Compound; Symmetry; Case; Method; Surface formation energy [J m⁻²]
RhGe; Pnma; (001) surface, 12.9 Å film; PBEsol; 1.8
BaMgAg (100) surface; No. 139; 9.4 Å film; N12; 0.6